We ran DD-PBE0 on HSE06 geometries on the O–Cl complex (Oᵢ–Cl_O) in monoclinic ZrO₂ (charge -2, spin 1/2, on the O site with 3 Zr at a mean 2.09 Å, about C1 symmetry, nucleus: Zr with 7 O at 2.05 to 2.21 Å, 3.38 Å from the atom with the most spin) (remark: not checked against measurements) and found that its ⁹¹Zr quadrupole coupling constant CQ is -28.3 MHz.